## HgO6Pd3 [Cmmm, No. 65], using the Pd3ZnO6 cell parameters
DFT-PBEsol results
DOS near E_F (about ±0.2 eV): 0.204 states/eV per atom